WC gives TaVSi (Imma) a D(E) averaged from about 0.2 eV below to about 0.2 eV above EF of 0.716 states/eV per atom.

HSE06 gives Sc2Ni2Ge (Immm) (ε_biax = +1% in the (010) plane) a D(E) averaged from about 0.2 eV below to about 0.2 eV above EF of 0.434 states/eV per atom, a strain energy of 2.172 meV/atom and an average of the two in-plane principal stresses (tension taken as positive) of 2.241 GPa.

r2SCAN gives HfVAl2 (P4/mmm) a D(E) averaged from about 0.2 eV below to about 0.2 eV above EF of 0.582 states/eV per atom, a mean Fermi speed of 3.950 10⁵ m/s, a direction-averaged Drude plasma frequency of 4.553 eV, an in-plane Drude plasma frequency of 4.544 eV, a Drude plasma frequency for light polarized along c of 4.570 eV and a directionally averaged resistivity–mean free path product of 12.53 10⁻¹⁶ Ω m².

LDA+U+SOC predicts that GdPt5Al2 (I4/mmm) has a D(E) averaged from about 0.2 eV below to about 0.2 eV above EF of 0.236 states/eV per atom, a largest on-site spin moment of 6.846 μ_B and a largest orbital moment magnitude on any atom of 0.013 μ_B.

HSEsol predicts that TiIrCu (Cmcm) (at 5 GPa) has a D(E) averaged from about 0.2 eV below to about 0.2 eV above EF of 0.179 states/eV per atom.

r2SCAN predicts that Ta2TiSi2C5 (P3m1) (-4.5% biaxial strain in the (11-20) plane) has a D(E) averaged from about 0.2 eV below to about 0.2 eV above EF of 0.211 states/eV per atom, a strain energy of 59.08 meV/atom and an average of the two in-plane principal stresses (tension taken as positive) of -15.49 GPa.

OFR2 predicts that Sn5Ge2Si3 (Imm2) has a D(E) averaged from about 0.2 eV below to about 0.2 eV above EF of 0.092 states/eV per atom.

TM gives In3Al2N2As3 (R3m) (on the lattice of In3Al2N2P3) a D(E) averaged from about 0.2 eV below to about 0.2 eV above EF of 0.067 states/eV per atom.

HSE06 predicts that TaAuAl (P-62m) has a D(E) averaged from about 0.2 eV below to about 0.2 eV above EF of 0.432 states/eV per atom.

mBEEF predicts that TaTiN2 (Pmma) (in the unit cell of TaMoN2) has a D(E) averaged from about 0.2 eV below to about 0.2 eV above EF of 0.435 states/eV per atom.

LDA predicts that AlYGaSn (Pmmm) (remark: doubtful) has a D(E) averaged from about 0.2 eV below to about 0.2 eV above EF of 0.324 states/eV per atom.

WC gives La6LuScO2 (Fm-3m) (ε_biax = +0.5% in the (001) plane) a D(E) averaged from about 0.2 eV below to about 0.2 eV above EF of 0.910 states/eV per atom.

r2SCAN+SOC gives NbTa3Si2 (Fmm2) a D(E) averaged from about 0.2 eV below to about 0.2 eV above EF of 0.461 states/eV per atom.

r2SCAN gives Y2CuSn (P4/mmm) a D(E) averaged from about 0.2 eV below to about 0.2 eV above EF of 0.832 states/eV per atom, a mean Fermi speed of 3.074 10⁵ m/s, a direction-averaged Drude plasma frequency of 3.614 eV, an in-plane Drude plasma frequency of 3.669 eV, a Drude plasma frequency for light polarized along c of 3.502 eV and a directionally averaged resistivity–mean free path product of 15.51 10⁻¹⁶ Ω m².

PBEsol gives ZnAsTe (Pmn21) a D(E) averaged from about 0.2 eV below to about 0.2 eV above EF of 0.390 states/eV per atom, a direction-averaged Drude plasma frequency of 4.773 eV and a directionally averaged resistivity–mean free path product of 15.96 10⁻¹⁶ Ω m².

optB88-vdW predicts that Zr4Sn2CN (P-3m1) has a D(E) averaged from about 0.2 eV below to about 0.2 eV above EF of 0.411 states/eV per atom.

r2SCAN-L predicts that AlB2-type yttrium diboride has a D(E) averaged from about 0.2 eV below to about 0.2 eV above EF of 0.303 states/eV per atom and a mean Fermi speed of 6.166 10⁵ m/s.

PBEsol+SOC predicts that AgPdIn2Bi2 (F222) has a D(E) averaged from about 0.2 eV below to about 0.2 eV above EF of 0.430 states/eV per atom.

TM predicts that ZrTiMo2Si4 (Pm) has a D(E) averaged from about 0.2 eV below to about 0.2 eV above EF of 0.525 states/eV per atom.

LDA gives Au2In2B (Immm) a D(E) averaged from about 0.2 eV below to about 0.2 eV above EF of 0.306 states/eV per atom.

PBEsol gives Sc4Au3Tl (R-3m) (at 3 GPa) a D(E) averaged from about 0.2 eV below to about 0.2 eV above EF of 0.854 states/eV per atom.

WC gives TiWC2 (R3m) a D(E) averaged from about 0.2 eV below to about 0.2 eV above EF of 0.067 states/eV per atom.

LDA predicts that NbNi6Ge (P-6m2) has a D(E) averaged from about 0.2 eV below to about 0.2 eV above EF of 0.436 states/eV per atom.

HISS+SOC predicts that MgAu2Al (Cm) has a D(E) averaged from about 0.2 eV below to about 0.2 eV above EF of 0.187 states/eV per atom and a mean Fermi speed of 12.06 10⁵ m/s.

r2SCAN+SOC predicts that InSn (P4/mmm) (uniaxial [100] strain of +2%) has a D(E) averaged from about 0.2 eV below to about 0.2 eV above EF of 0.498 states/eV per atom and a mean Fermi speed of 11.64 10⁵ m/s.

LAK gives Mg6AgZn (I4/mmm) a D(E) averaged from about 0.2 eV below to about 0.2 eV above EF of 0.287 states/eV per atom.

r2SCAN+SOC gives RhPd2In3 (P4/mmm) a D(E) averaged from about 0.2 eV below to about 0.2 eV above EF of 0.431 states/eV per atom.

PBEsol+SOC gives NiGeN2 (P63/mmc) a D(E) averaged from about 0.2 eV below to about 0.2 eV above EF of 0.314 states/eV per atom.

HSE06 gives Ta2Ir (I4/mcm) a D(E) averaged from about 0.2 eV below to about 0.2 eV above EF of 0.732 states/eV per atom.

LDA predicts that LaCo2SnSi (I4mm) (on the lattice of LaCo2SiGe) has a D(E) averaged from about 0.2 eV below to about 0.2 eV above EF of 0.710 states/eV per atom.

HSE06 predicts that Nb7Au (P4/mmm) has a D(E) averaged from about 0.2 eV below to about 0.2 eV above EF of 0.614 states/eV per atom, an isotropic shear modulus μ (Hill approximation) of 64.67 GPa, an E_Hill of 174.2 GPa, an elastic modulus C11 of 276.2 GPa, an elastic modulus C12 of 151.5 GPa and an elastic modulus C13 of 134.8 GPa.

PBEsol predicts that BaNiCu (P-6m2) (on the lattice of BaNiZn) has a D(E) averaged from about 0.2 eV below to about 0.2 eV above EF of 0.681 states/eV per atom, a mean Fermi speed of 3.619 10⁵ m/s, a largest on-site spin moment of 0.000 μ_B, a direction-averaged Drude plasma frequency of 3.527 eV, an in-plane Drude plasma frequency of 3.893 eV and a Drude plasma frequency for light polarized along c of 2.650 eV.